DFT results

trigonal AlB5N4As2 in P3m1, trigonal by MACE-MPA-0 (machine-learned potential) (remark: doubtful: it includes the strain energy of another functional's geometry) => enthalpy of formation -0.07 eV per atom
SrLa2P2Cl2 in Cc, +1% biaxial strain in the (001) plane by DFT (PBEsol) => strain along the (001) plane normal -0.772 %
Ir4GeSi3 in R3 by DFT (PBEsol) (remark: doubtful) => density of states N(E) averaged over approximately E_F ± 0.2 eV 0.097 states/eV per atom
orthorhombic Nb3V3SnGe in Pmm2, orthorhombic, -0.8% uniaxial strain along [010] by DFT (PBE) => unit-cell parameter a 5.099 Å, unit-cell parameter b 5.094 Å, lattice parameter c 5.013 Å, density ρ 7.942 g/cm³, mean nearest-neighbor separation 2.527 Å, d_min(Sn–first shell) 2.829 Å
monoclinic Cr3RuAs4 in P2/m, monoclinic by rev-vdW-DF2 => net spin moment 0.91 μ_B/atom
VSn2S6, sheet, -1% biaxial strain in its plane by DFT (LDA) => electron work function 6.07 eV
hexagonal ZnY2SnS6 in P-6m2, hexagonal by PET-OMat-S (machine-learned potential) => elastic stiffness constant C11 64.89 GPa, elastic stiffness constant C12 65.87 GPa, elastic stiffness constant C13 57.77 GPa, elastic stiffness constant C33 83.44 GPa, elastic stiffness constant C44 32.27 GPa
TiSi2-type RuAl2, -1% uniaxial strain along [100] by DFT (r2SCAN) => minimum optical phonon frequency ω_min at the Γ point (imaginary modes negative) 138.7 cm^-1
tetragonal Pb2SnTiO6 in P4mm, tetragonal, -2% uniaxial strain along [100] by PET-OMAD-S (machine-learned potential) => volume 13.1 Å³/atom
rhombohedral Al2PSb in R3m, rhombohedral, at 1 GPa by DFT (PBE) => calculated energy band gap 0.42 eV
rhombohedral Li8PbO6 in R-3, rhombohedral, +2.25% shear strain between [1-100] and [0001] by DFT (PBEsol) (remark: without LO-TO splitting) => highest-frequency Γ mode without LO–TO splitting 618 cm^-1
GaInP2 in Ima2 by DFT (PBEsol) => density ρ 4.511 g/cm³, mean nearest-neighbor separation 2.406 Å, unit-cell parameter a 8.006 Å, unit-cell parameter b 8.019 Å, lattice parameter c 11.31 Å, ⟨d⟩ from the In site to its 4 NNs 2.514 Å
monoclinic ZrVC2 in C2/m, monoclinic, -0.8% uniaxial strain along [100] by DFT (r2SCAN) => first-shell C bond distance (max.) 2.345 Å, mean lateral strain ε_lat 0.241 %
GeSc2Se2Te2, sheet by PET-OMAD-S (machine-learned potential) => average in-plane Young's modulus of the sheet 94.25 N/m
tetragonal Pb2ZrSnO6 in P4/mmm, tetragonal by MACE-MPA-0 (machine-learned potential) => elastic stiffness constant C44 64.93 GPa, Poisson's ratio (Hill) 0.292, longitudinal wave speed c_L in a polycrystal 5.530 km/s, transverse acoustic velocity v_T in polycrystalline form 2.996 km/s, Debye temperature from elastic constants 408.7 K
Te-I, -2% biaxial strain in the (0001) plane by PET-MAD-S 1.6+D3(BJ) (machine-learned potential) => minimum optical phonon frequency ω_min at the Γ point (imaginary modes negative) 82.91 cm^-1
hexagonal Al2CO in P-6m2, hexagonal by hybrid DFT (HSE06) => calculated energy band gap 3.02 eV
FeB-type TiSi in Pnma, orthorhombic, +2.25% biaxial strain in the (001) plane by DFT (r2SCAN) => volume 15.3 Å³/atom
In3GaAl2Sb6 in P-4m2, +2% biaxial strain in the (001) plane by MACE-MPA-0 (machine-learned potential) => strain energy E_s 4.283 meV/atom, average in-plane normal stress (+ tensile, − compressive) 1.027 GPa
tetragonal GeO2 by DFT (PBE) => unit-cell parameter a 4.486 Å, lattice parameter c 2.908 Å, density ρ 5.937 g/cm³, mean nearest-neighbor separation 1.901 Å, d_min(Ge–first shell) 1.901 Å, first-shell Ge bond distance (max.) 1.948 Å [experimental value: a = 4.4, c = 2.9 Å (tetragonal), density 6.239 g/cm³ (tetragonal, 298 K)]
hexagonal HCdOCl in P63mc, hexagonal, +1.2% uniaxial strain along [11-20] by PET-OMat-S (machine-learned potential) => strain energy E_s 0.408 meV/atom, applied uniaxial stress (σ > 0 for tension) 0.669 GPa
hexagonal CdSe, +1% uniaxial strain along [0001] by Stillinger-Weber (force field) (remark: without LO-TO splitting) => highest-frequency Γ mode without LO–TO splitting 259 cm^-1
trigonal AuSbAsCl in P3m1, trigonal by PBE+D3(BJ) => enthalpy of formation -0.01 eV per atom
hexagonal VReTe4 in P-6m2, hexagonal, at 0.5 GPa by rVV10 => unit-cell parameter a 3.671 Å, lattice parameter c 13.54 Å, density ρ 7.858 g/cm³, mean nearest-neighbor separation 2.734 Å, ⟨d⟩ from the V site to its 6 NNs 2.738 Å
TiCo2Al in P4/mmm, -2.4% uniaxial strain along [001] by DFT (PBEsol) => volume 11.9 Å³/atom
wurtzite GaP in P63mc, +1.6% uniaxial strain along [11-20] by PW91 => directionally averaged hole effective mass (harmonic mean) 0.258 mₑ [experimental value: unstrained GaP (F-43m): hole mass 0.5 m_e (298 K)]
C49 TiSi2 in Cmcm, -3% uniaxial strain along [010] by SCAN => density of states N(E) averaged over approximately E_F ± 0.2 eV 0.252 states/eV per atom
Co2TaO4 in Imma by HSE03 => maximum spin magnetic moment on a single atom 2.461 μ_B
tetragonal CoPd3Ni2Si3 in I-4m2, tetragonal by AM05 => density of states N(E) averaged over approximately E_F ± 0.2 eV 0.667 states/eV per atom
rhombohedral ScBiFe2O6 in R3, rhombohedral, at 3 GPa by PET-OMat-S (machine-learned potential) => volume 11.8 Å³/atom
SrAl2HfO6 in P-3m1 by rSCAN => electron band mass 1.44 mₑ
tetragonal FeCoPtNi in P4mm, tetragonal by DFT (LDA) (remark: doubtful: it includes the strain energy of another functional's geometry) => enthalpy of formation 0.06 eV per atom